Compound	Case	Theory	Remark	Result
free-standing monolayer MoS2 (2H) under 2% biaxial compression	-	DFT-HSE06	-	calculated energy band gap 2.50 eV
the reaction Si(CH3)3(OH)* → Si(CH3)3* + OH* on Mo(110)	-	harmonic transition-state theory on optB88-vdW//rev-vdW-DF2	the same calculation in rev-vdW-DF2 missed its lab check on barriers	log10 of the forward rate coefficient in s⁻¹ at 200 °C 4.7; log10 of the forward rate coefficient in s⁻¹ at 300 °C 5.8; log10 of the forward rate coefficient in s⁻¹ at 400 °C 6.5; log₁₀(k_−1/s⁻¹), reverse step, per site with θ = 1 for each reacting adsorbate, T = 300 °C 1.9; log10 γ at 300 °C, γ = reaction probability per gas-surface collision -1.8
otherwise clean GaN(10-10)	reaction C2H5* + H* → C2H6(g) (recombinative desorption) at two bonded surface atoms (Ga-C2H5 and N-H), 1.32 nm² cell	r2SCAN+rVV10	this method missed its lab check on barriers	energy barrier 2.39 eV; reverse barrier from the adsorbed products 1.06 eV
amorphous 5:1:3 indium-gallium-zinc oxide	Zn atom (bonded to 6 O at 1.98 to 2.43 Å), defect-free, quenched sample 1	r2SCAN with semicore states	such values missed their lab check; a learned potential made the glass	electric quadrupole interaction constant C_Q(⁶⁷Zn) -8.3 MHz
aqueous complexation reaction Co(C2H3O2)(H2O)5⁺ + C2H3O2⁻ = Co(C2H3O2)2(H2O)4⁰ + H2O	ligand, in any protonation state: acetate	ωB97M-V/C-PCM//B3LYP-D4 with no outer waters	the same calculation in ωB97M-V/SMD missed its lab check	decadic logarithm of the complexation constant at 25 °C 9.0
α-quartz SiO2	Na_i, charge +1, atom: O with 2 Si at 1.63 to 1.64 Å and 1 Na at 2.17 Å, 2.2 Å from the defect	HSE06 ΔSCF on r2SCAN geometries	such values missed their lab check	EB(O 1s) − EB(O 1s, perfect crystal) 1.30 eV
amorphous Al2O3 with 7.2 OH per nm²	reaction [C2H5O]* + MoOCl4 → Cl* + [C2H5O]MoOCl3 at a full inhibitor layer of ethanol (bound by EtOH + OH* → C2H5O* + H2O; 5.4 per nm²), less one molecule per cell,, 1.11 nm² cell, gas at 10 Pa	transition-state theory on r2SCAN+rVV10	not checked against measurements; an unconfirmed saddle; in the adsorbed product the ligand only bridges to the surface; one patch of a glass that a learned potential made; the slab has a lower form; with estimated vibrations	log10 of the net turnover frequency in s⁻¹ at 250 °C, neglecting competing reactions 1.8; log10 of the net turnover frequency in s⁻¹ at 400 °C, neglecting competing reactions 1.9; log10 of the net turnover frequency in s⁻¹ at 550 °C, neglecting competing reactions 1.5
NH3 adsorbed on chlorinated monoclinic HfO2(-111), with 2.3 terminal Cl and 6.9 bridging Cl per nm²	coverage 0.76 per nm², intact	RPA+rSE@PBEsol//r2SCAN+rVV10	not checked against measurements	adsorption energy (negative if bound) -0.73 eV
the gas-phase dissociative electron attachment e⁻ + Hf(NEtMe)3 → Hf(NEtMe)2 + NEtMe⁻	-	r2SCAN-D4//ωB97X-D3(BJ)	not checked against measurements	0 K thermochemical threshold energy 3.57 eV
clean NiAl(110) surface	O atom (bonded to C; one of 4 alike) of intact adsorbed Cr(CO)6, coverage 1.08 per nm²	r2SCAN ΔSCF on r2SCAN+rVV10 geometries	its lab check passed, but had no case like this; at best metastable, as a reacted form is lower; a charge-transfer final state, so the main line may lie higher	O 1s core-level binding energy (CLBE, Fermi-level reference, aligned to one measured peak) 533.09 eV
amorphous InGaZnO4 (cooled at 3 K/ps)	O atom (neighbours Ga at 1.85 Å (which has 4 O), Ga at 1.96 Å (4 O), In at 2.17 Å (6 O); 2.79 Å from the defect) at an O vacancy (charge +1; the missing O was bonded to 1 Ga and 2 Zn; nearest metals Ga at 1.5 Å, Zn at 2.0 Å, Zn at 2.0 Å, Ga at 2.9 Å and Ga at 3.0 Å)	LAK on r2SCAN geometries	not checked against measurements; a learned potential made the glass; this form is never the stable one in HSE06	¹⁷O isotropic hyperfine coupling constant -37.8 MHz; smallest-magnitude principal value of the ¹⁷O hyperfine tensor -27.8 MHz; principal ¹⁷O HFCC (middle in magnitude) -28.0 MHz; largest-magnitude ¹⁷O A-tensor principal component -57.6 MHz
amorphous gallium zinc oxide with an atomic Ga:Zn ratio of 5:1	Ga atom (bonded to 5 O; 3.48 Å from the defect) at interstitial H (charge -1; as a hydroxyl; nearest metals Ga at 2.3 Å, Zn at 2.4 Å, Ga at 2.5 Å, Ga at 2.6 Å and Ga at 2.7 Å)	HSE06 on r2SCAN geometries	such values missed their lab check; a learned potential made the glass; metals trap two of the electrons, and in HSE06 such forms are almost never as stable as charge +1; includes a lasting rearrangement of the glass	nuclear quadrupole coupling constant C_Q of ⁷¹Ga 12.5 MHz